DFT results

Formula & Theory & Remark & Result \\
\hline
a-Si₃₃Al₂.₁O₅₆.₅N₈.₄ & r²SCAN+rVV10 & a learned potential made the glass; this method failed its lab check; its conductivities tend to be low & κAF(100 K) 0.454 W/(m K); κAF(150 K) 0.656 W/(m K); κAF(200 K) 0.800 W/(m K); κAF(250 K) 0.905 W/(m K); κAF(400 K) 1.09 W/(m K); κAF(500 K) 1.16 W/(m K) \\
amorphous Si75Al25 oxynitride with 20% N & r²SCAN+rVV10 & a learned potential made the glass; this method failed its lab check; its conductivities tend to be low & κAF(600 K) 1.17 W/(m K) \\
amorphous Hf57La43 oxynitride with 39% N & r²SCAN+rVV10 & a learned potential made the glass; this method failed its lab check; its conductivities tend to be low & κAF(600 K) 0.839 W/(m K) \\
amorphous Ge25Ga8Te67 & r²SCAN+rVV10 & a learned potential made the glass; this method failed its lab check; its conductivities tend to be low & κAF(600 K) 0.136 W/(m K) \\
amorphous arsenic-tellurium-selenium (49 at.% As, 30 at.% Te and 21 at.% Se) & r²SCAN+rVV10 & a learned potential made the glass; this method failed its lab check; its conductivities tend to be low & κAF(100 K) 0.121 W/(m K); κAF(150 K) 0.126 W/(m K); κAF(200 K) 0.129 W/(m K); κAF(250 K) 0.130 W/(m K); κAF(400 K) 0.131 W/(m K); κAF(500 K) 0.131 W/(m K) \\
a-Al₂₇.₈Ba₆.₈Hf₅.₆O₅₉.₈ & r²SCAN+rVV10 & a learned potential made the glass; this method failed its lab check; its conductivities tend to be low & κAF(100 K) 0.351 W/(m K); κAF(150 K) 0.509 W/(m K); κAF(200 K) 0.628 W/(m K); κAF(250 K) 0.716 W/(m K); κAF(400 K) 0.867 W/(m K); κAF(500 K) 0.917 W/(m K) \\
amorphous Ta50Bi45Ge5 oxide & r²SCAN+rVV10 & a learned potential made the glass; this method failed its lab check; its conductivities tend to be low & κAF(600 K) 0.661 W/(m K) \\
a-Si₂₁.₄Al₉.₆B₄.₆O₆₄.₃ & r²SCAN+rVV10 & a learned potential made the glass; this method failed its lab check; its conductivities tend to be low & κAF(600 K) 1.08 W/(m K) \\
amorphous arsenic-tellurium-selenium (45 at.% As, 29 at.% Te and 26 at.% Se) & r²SCAN+rVV10 & a learned potential made the glass; this method failed its lab check; its conductivities tend to be low & κAF(100 K) 0.125 W/(m K); κAF(150 K) 0.130 W/(m K); κAF(200 K) 0.133 W/(m K); κAF(250 K) 0.134 W/(m K); κAF(400 K) 0.135 W/(m K); κAF(500 K) 0.135 W/(m K) \\
amorphous silicon-arsenic-selenium (29 at.% Si, 38 at.% As and 33 at.% Se) & r²SCAN+rVV10 & a learned potential made the glass; this method failed its lab check; its conductivities tend to be low & κAF(600 K) 0.174 W/(m K) \\
amorphous Si91N9 at 2.351 g/cm³ & r²SCAN+rVV10 & a learned potential made the glass; this method failed its lab check; its conductivities tend to be low & κAF(600 K) 0.818 W/(m K) \\
amorphous La64Mg29Si7 oxide & r²SCAN+rVV10 & a learned potential made the glass; this method failed its lab check; its conductivities tend to be low & κAF(600 K) 0.868 W/(m K) \\
a-InTe₄ & r²SCAN+rVV10 & a learned potential made the glass; this method failed its lab check; its conductivities tend to be low & κAF(600 K) 0.130 W/(m K) \\
a-Hf₁₂.₉Ta₁₁.₆Ge₆.₉O₆₈.₆ & r²SCAN+rVV10 & a learned potential made the glass; this method failed its lab check; its conductivities tend to be low & κAF(100 K) 0.359 W/(m K); κAF(150 K) 0.482 W/(m K); κAF(200 K) 0.573 W/(m K); κAF(250 K) 0.641 W/(m K); κAF(400 K) 0.759 W/(m K); κAF(500 K) 0.798 W/(m K) \\
a-La₁₉Ta₉.₇Al₅.₄Hf₁.₈O₆₄.₂ & r²SCAN+rVV10 & a learned potential made the glass; this method failed its lab check; its conductivities tend to be low & κAF(100 K) 0.375 W/(m K); κAF(150 K) 0.499 W/(m K); κAF(200 K) 0.588 W/(m K); κAF(250 K) 0.650 W/(m K); κAF(400 K) 0.749 W/(m K); κAF(500 K) 0.780 W/(m K) \\
amorphous Ga38Bi36Te26 oxide & r²SCAN+rVV10 & a learned potential made the glass; this method failed its lab check; its conductivities tend to be low & κAF(600 K) 0.592 W/(m K) \\
a-Si₂₁.₆Mg₁₄.₇Al₂.₃O₆₁.₄ & r²SCAN+rVV10 & a learned potential made the glass; this method failed its lab check; its conductivities tend to be low & κAF(600 K) 1.26 W/(m K) \\
amorphous Si64Mg27Ca9 oxynitride with 23% N & r²SCAN+rVV10 & a learned potential made the glass; this method failed its lab check; its conductivities tend to be low & κAF(100 K) 0.478 W/(m K); κAF(150 K) 0.697 W/(m K); κAF(200 K) 0.851 W/(m K); κAF(250 K) 0.959 W/(m K); κAF(400 K) 1.14 W/(m K); κAF(500 K) 1.21 W/(m K) \\
amorphous germanium-arsenic-selenium (45 at.% Ge, 6 at.% As and 49 at.% Se) & r²SCAN+rVV10 & a learned potential made the glass; this method failed its lab check; its conductivities tend to be low & κAF(600 K) 0.194 W/(m K) \\
amorphous Ge36Te39S25 & r²SCAN+rVV10 & a learned potential made the glass; this method failed its lab check; its conductivities tend to be low & κAF(600 K) 0.145 W/(m K) \\
amorphous Sn51Ga30Hf19 oxide & r²SCAN+rVV10 & a learned potential made the glass; this method failed its lab check; its conductivities tend to be low & κAF(600 K) 0.948 W/(m K) \\
a-Si₂₈.₂Y₈.₃Al₅O₂₃.₄N₃₅.₂ & r²SCAN+rVV10 & a learned potential made the glass; this method failed its lab check; its conductivities tend to be low & κAF(600 K) 1.25 W/(m K) \\
a-Si:H (73 at.% Si and 27 at.% H, mass density 2.090 g cm⁻³) & r²SCAN+rVV10 & a learned potential made the glass; this method failed its lab check; its conductivities tend to be low & κAF(100 K) 0.346 W/(m K); κAF(150 K) 0.443 W/(m K); κAF(200 K) 0.501 W/(m K); κAF(250 K) 0.536 W/(m K); κAF(400 K) 0.586 W/(m K); κAF(500 K) 0.600 W/(m K) \\
a-Al₁₆.₁Mg₁₂.₄Si₁₁.₆O₅₉.₈ & r²SCAN+rVV10 & a learned potential made the glass; this method failed its lab check; its conductivities tend to be low & κAF(600 K) 1.47 W/(m K) \\